## low-cristobalite SiO2(101) carrying 4.9 single (Q³) SiOH groups per 100 Å², reaction O-Si(OEt)3* + NH2 → O-Si(OEt)2(OCHMe)* + NH3 (hydrogen abstraction by a radical; following O-H* + Si(OEt)4 → O-Si(OEt)3* + EtOH; the grafted Si is bonded to one O of the surface), 1.63 nm² supercell
HSE06-D3(BJ)//r2SCAN+rVV10 with a CCSD(T) cluster correction results
remark: not checked against measurements; no other adsorption site was searched
reactant adsorption energy (negative if bound): -0.14 eV

## (2×1)-reconstructed Si(100) surface with each dimer atom capped by a single F, etch step F2(g) → F (on a further Si) + F (on the site's neighbour Ge and the site's own Si), with the surface's Ge-Si (the named bond) parted (the first reaction of F2 near the Si-Ge back bond of (*Ge)2(*GeF)SiF; Ge in place of three of the site's Si neighbours), 1.18 nm² surface cell
RPBE//r2SCAN+rVV10 results
remark: not checked against measurements
reactant adsorption energy (negative if bound): 0.25 eV
E(product) − E(separated reactants): -4.95 eV